Simulation summary

## CsSr2I5 (space group Cmcm)
HSE results
net magnetization: 0.0 μ_B/atom

## VCrAlGe (space group F-43m)
r²SCAN results
net magnetization: 0.0 μ_B/atom